Formula, Symmetry, Functional, Result
double perovskite Ca₂LuTaO₆, -, r²SCAN shifted to the HSE06 gap, static refractive index n(0) 1.97; electronic contribution to the dielectric constant 3.88; real refractive index (589 nm) 2.01; static electronic birefringence 0.017; Δn(589 nm) 0.018; Abbe number (νd) 40
Cu₄InSn, F4̄3m, r2SCAN, DOS at EF with SOC 0.22 per eV per atom
TlGa₃I₈, C2/m, r²SCAN+rVV10, I 5p electron count per atom (filled states) 5.2; I 5p-band center vs. VBM (occupied states) -1.90 eV
ScAu₄Zn₃, P4/mmm, r2SCAN, DOS at EF with SOC 0.33 per eV per atom
Ca₂SnP, Cmcm, r²SCAN+rVV10, real part of the dielectric function at 633 nm 8.1; imaginary part of the relative permittivity at 633 nm 14
C9H5AsS2, P21/c, r²SCAN+rVV10, electron DOS effective mass 5.1 mₑ; effective DOS Nc (T = 300 K) 2.9e+20 per cm³; splitting between the lowest and second-lowest conduction bands 0.00 eV; mh* 3.4 mₑ; mh* (DOS) 4.6 mₑ; 300 K effective density of valence-band states NV 2.5e+20 per cm³
RbCoNbSe3, P21/m, r2SCAN, energy separation to the next valence band of the same spin 0.10 eV
SrYMg₂, P4/mmm, r2SCAN, unscreened plasma energy of the conduction electrons 3.59 eV; lowest bare plasma energy over all polarisations 2.69 eV; lowest bulk plasmon energy 10.12 eV; −ε1/ε2 at 633 nm 0.37; solar absorptivity of the opaque material 42 %; light transmittance τv of a 10 nm layer 40 %
YbCoIn5, P4/mmm, r2SCAN, Yb 5d electron count per atom (filled states) 2.3; occupied Yb 5d band center relative to the Fermi level -3.10 eV; Yb 4f electron count per atom (filled states) 13.7; occupied Yb 4f band center relative to the Fermi level -0.47 eV; Co 3d electron count per atom (filled states) 8.0; occupied Co 3d band center relative to the Fermi level -1.53 eV
Ba₃As₂O, Pbam, r²SCAN+rVV10 shifted to the HSE06 gap, static refractive index n(0) 2.73; electronic contribution to the dielectric constant 7.43; real refractive index (589 nm) 2.93; static electronic birefringence 0.152; Δn(589 nm) 0.208; optical absorption edge at 1 μm⁻¹ (direct transitions only) 1.46 eV
CuInSn2, R3m, r2SCAN, average net Bader charge per Cu atom -0.36 e; average net Bader charge per In atom 0.25 e; average net Bader charge per Sn atom 0.06 e
Ac2O2(CO3), Cmcm, HSE06, calculated energy band gap 5.30 eV